Calculated properties

CaMg2Ni (Cmcm) | r2SCAN | C44 22.5 GPa | C55 28.9 GPa | C66 28.9 GPa
Rh6Ga5 (Immm) | r2SCAN | G 87.6 GPa | Young's modulus E 228 GPa | negative ratio of transverse to axial strain 0.30 | volumetric mass density 10.3 g/cm³ | bulk modulus under hydrostatic loading 194 GPa | universal anisotropic index 0.01
monoclinic Li4Ca3Si2N6 (C2/m) | r2SCAN | electron density-of-states effective mass 1.1 m0 | CB effective density of states at room temperature 2.9e+19 per cm³ | energy separation to the next conduction band 1.09 eV | effective mass of a hole (m*h) 0.94 m0 | density of states effective mass of holes 2.0 m0 | valence-band effective DOS at room temperature 7.3e+19 per cm³
tetragonal Rh3AgZn4 (P4/mmm) | r2SCAN | ε2 at 0.5 eV excluding the intraband (Drude) term 27 | ε2 at 0.75 eV excluding the intraband (Drude) term 25 | ε2 at 1 eV excluding the intraband (Drude) term 25 | ε2 at 1.25 eV excluding the intraband (Drude) term 24 | ε2 at 1.5 eV excluding the intraband (Drude) term 23 | ε2 at 2 eV excluding the intraband (Drude) term 17